Calculated properties

Within DFT (r2SCAN), LiInC2N4 in Pbcn, #60 is found to have a root-mean-square displacement of Li along one axis at 298 K of 0.161 Å, a root-mean-square displacement of In along one axis at 298 K of 0.086 Å, a root-mean-square displacement of C along one axis at 298 K of 0.096 Å and a root-mean-square displacement of N along one axis at 298 K of 0.113 Å.

RbSO2F in P21/m, #11 was studied in DFT (r2SCAN), where its ω_LO,max equals 1231 cm^-1.

Conduction electrons in CaLi2SiO4 in I-42m, #121 was studied in r²SCAN with spin–orbit coupling, where its absolute Seebeck coefficient S(T = 900 K) at doping level N = 1e+18 cm⁻³ equals -552 μV K⁻¹, its absolute Seebeck coefficient S(T = 900 K) at doping level N = 1e+19 cm⁻³ equals -356 μV K⁻¹, its absolute Seebeck coefficient S(T = 900 K) at doping level N = 1e+20 cm⁻³ equals -172 μV K⁻¹ and its absolute Seebeck coefficient S(T = 900 K) at doping level N = 1e+21 cm⁻³ equals -83 μV K⁻¹.

Within DFT (r2SCAN), ordered Mg0.25Cd0.25Zn0.5S in I-42m, #121 is found to have a Mg c-axis RMS displacement at 298 K of 0.104 Å, a root mean square atomic displacement (Mg, ⊥ c, 298 K) of 0.109 Å, a Cd c-axis RMS displacement at 298 K of 0.114 Å, a root mean square atomic displacement (Cd, ⊥ c, 298 K) of 0.117 Å, a Zn c-axis RMS displacement at 298 K of 0.109 Å and a root mean square atomic displacement (Zn, ⊥ c, 298 K) of 0.109 Å.